tetragonal Cu2CdO4 (I41/a), (110) facet / r²SCAN+U / E_surf 1.31 J m-2
rhombohedral Sr2Cu15Zn2 (R-3m), (01-12) facet / DFT-r2SCAN / E_surf 1.24 J m-2
tetragonal AgReO4 (silver perrhenate) (I41/a), (123) facet / DFT-r2SCAN / E_surf 0.27 J m-2
tetragonal MgGa2Te4 (I-4), (102) facet / r²SCAN+rVV10 / E_surf 0.51 J m-2
rhombohedral Ca3Al2O6 (tricalcium aluminate) (R3), (0001) facet / DFT-r2SCAN / E_surf 1.23 J m-2
tetragonal Zr4AlGe7 (I-4m2), (105) facet / DFT-r2SCAN / E_surf 1.44 J m-2
tetragonal Ag2ZnGeTe4 (I-4), (213) facet / DFT-r2SCAN (remark: may be polar) / E_surf 0.37 J m-2
hexagonal V5Ge3 (P63/mcm), (10-12) facet / DFT-r2SCAN / E_surf 1.71 J m-2
rhombohedral Ca3Nb4O12F2 (R-3m), (10-14) facet / DFT-r2SCAN / E_surf 1.43 J m-2
tetragonal ZnAl2Si (P4/mmm), (311) facet / r²SCAN+rVV10 / E_surf 0.87 J m-2
Rb4Hf3S14 (C2/c), (11-1) surface / r²SCAN+rVV10 / E_surf 0.24 J m-2
Lu2ZrO5 (P-1), (201) surface / DFT-r2SCAN / E_surf 1.16 J m-2